GaSbSSe3 (P1) by r2SCAN (remark: doubtful) => hole eff. mass (directional harmonic avg.) 0.525 m0
RbScMnCl6 (P312) by r2SCAN (remark: doubtful) => hole eff. mass (directional harmonic avg.) 5.635 m0
Al4P2BiSb (P-4m2) by r2SCAN+rVV10 (remark: doubtful) => hole eff. mass (directional harmonic avg.) 0.226 m0
YAuSe2 (C2/m) by mTASK => hole eff. mass (directional harmonic avg.) 0.474 m0
Ca2TaNO3 (Cmcm) by LDA (remark: doubtful) => hole eff. mass (directional harmonic avg.) 0.402 m0
KAlC2O6 (R-3) by PBEsol (remark: doubtful) => hole eff. mass (directional harmonic avg.) 3.930 m0
Li3H3I2ClBr3 (Cm) by PBEsol (remark: doubtful) => hole eff. mass (directional harmonic avg.) 2.542 m0
YHgO6I (P312) by MS1 => hole eff. mass (directional harmonic avg.) 2.340 m0